- Y-substituted SrZrO₃ perovskite (2 Y replacing Sr, 1 Sr vacancy, 8-f.u. cell), lowest-energy configuration found, zero stress, space group Pm, pseudocubic axes with a ≤ b ≤ c: DFT-PBEsol (remark: not checked against measurements; includes local shifts around the defects) site-averaged Zr polar displacement δa 0.039 Å, average Zr polar off-centering along b 0.000 Å, site-averaged Zr polar displacement δc 0.043 Å
- defective SrZrO₃ in the perovskite structure with 1 Sr vacancy and 1 Zr-site W per 8 f.u., minimum-energy configuration among those sampled, fully optimized, P1 symmetry, a ≤ b ≤ c in pseudocubic notation: DFT (LDA) (remark: not checked against measurements; includes local shifts around the defects) site-averaged Zr polar displacement δa 0.015 Å, average Zr polar off-centering along b 0.011 Å, site-averaged Zr polar displacement δc 0.041 Å